Simulation summary

crystal, symmetry, case, theory, remark, result
BaPt2Zn4, -, "thin (100)-oriented layer, thickness ≈ 8 Å, indices referred to the ordered cell, Mg substituted for the outermost Zn", HSEsol, -, density of states within about 0.2 eV of the Fermi level 0.334 states/eV per atom
CaCuGa2Pt, I-4m2, "(1 0 0) slab, film 4.1 angstroms in thickness", r2SCAN, doubtful, density of states within about 0.2 eV of the Fermi level 0.492 states/eV per atom
CoFe6, R-3, "(11-20) slab, film 5.2 angstroms in thickness", r2SCAN, -, density of states within about 0.2 eV of the Fermi level 0.774 states/eV per atom; spin polarisation near the Fermi level -66.88 %; largest spin moment on one atom 3.010 μB
Pd2AgCuIn, R3m, "(11-20) surface, 4.3 Å film", HSE06, -, density of states within about 0.2 eV of the Fermi level 0.391 states/eV per atom
B2CaIr2, -, "thin (010)-oriented layer, thickness ≈ 9 Å", HSE12s, -, density of states within about 0.2 eV of the Fermi level 0.302 states/eV per atom
WMo2Si6, Fmmm, "(001) surface, 13.6 Å film", r²SCAN+SOC, -, density of states within about 0.2 eV of the Fermi level 0.308 states/eV per atom
orthorhombic SnTi3, -, "(0 1 0) slab, film 5.2 angstroms in thickness", HSEsol, -, density of states within about 0.2 eV of the Fermi level 1.150 states/eV per atom
TaW2Mo4, I4mm, -, PBEsol, -, density of states within about 0.2 eV of the Fermi level 0.396 states/eV per atom; shear modulus (Hill average) 133.5 GPa; Young's modulus (Hill average) 346.1 GPa; elastic constant C11 504.6 GPa; elastic constant C12 171.9 GPa; elastic constant C13 174.3 GPa
Pd8PtSn2, Immm, "(0 0 1) slab, film 11.8 angstroms in thickness", HISS, -, density of states within about 0.2 eV of the Fermi level 0.283 states/eV per atom
HfZr2, P6/mmm, "(11-20) slab, film 9.9 angstroms in thickness", PBEsol, -, density of states within about 0.2 eV of the Fermi level 1.328 states/eV per atom
LaCuGe2, Cmcm, -, HSE06, -, density of states within about 0.2 eV of the Fermi level 0.198 states/eV per atom
As2IrLa, R-3m, "(11-20) slab, film 4.1 angstroms in thickness", optB88-vdW, -, density of states within about 0.2 eV of the Fermi level 0.774 states/eV per atom
Ir2Rh, P-3m1, -, HISS, -, density of states within about 0.2 eV of the Fermi level 0.670 states/eV per atom; mean Fermi velocity 8.322 10⁵ m/s
ordered Mg0.8Zn0.2In, P4/mmm, "(1 0 1) slab, film 12.6 angstroms in thickness", HSE06, doubtful, density of states within about 0.2 eV of the Fermi level 0.346 states/eV per atom
PtRh, I41/amd, "(1 1 0) slab, film 5.4 angstroms in thickness", rev-vdW-DF2, -, density of states within about 0.2 eV of the Fermi level 2.089 states/eV per atom
InNbZr2, P4/mmm, -, optB86b-vdW, -, density of states within about 0.2 eV of the Fermi level 1.027 states/eV per atom; mean Fermi velocity 3.401 10⁵ m/s
AuCu2Zn, I-4m2, -, r2SCAN, -, density of states within about 0.2 eV of the Fermi level 0.279 states/eV per atom; mean Fermi velocity 11.73 10⁵ m/s
AlZn, P4/mmm, "(1 1 0) slab, film 7.9 angstroms in thickness", SOGGA, doubtful, density of states within about 0.2 eV of the Fermi level 0.328 states/eV per atom
CuGaZr4, P4/mcc, "(1 0 1) slab, film 6.1 angstroms in thickness", r2SCAN, -, density of states within about 0.2 eV of the Fermi level 1.180 states/eV per atom
GaPt2Sc2, -, "thin (100)-oriented layer, thickness ≈ 8 Å, indices referred to the ordered cell, Al substituted for the outermost Ga", optPBE-vdW, -, density of states within about 0.2 eV of the Fermi level 0.778 states/eV per atom
NiS2, -, "thin (100)-oriented layer, thickness ≈ 9 Å", HSE06, -, density of states within about 0.2 eV of the Fermi level 0.558 states/eV per atom
B2W3, P4/mbm, "(1 0 1) slab, film 8.4 angstroms in thickness", r2SCAN, -, density of states within about 0.2 eV of the Fermi level 0.518 states/eV per atom
Hf2In3Mg, Cmmm, "(1 0 0) slab, film 8.3 angstroms in thickness", r²SCAN+SOC, -, density of states within about 0.2 eV of the Fermi level 0.570 states/eV per atom
Y2ScRh3, Cmmm, -, HSE06, doubtful, density of states within about 0.2 eV of the Fermi level 0.322 states/eV per atom